Computed values

r²SCAN+rVV10 gives Hf8Co4SnSb3 in Cm, monoclinic a volume of 19.1 Å³/atom.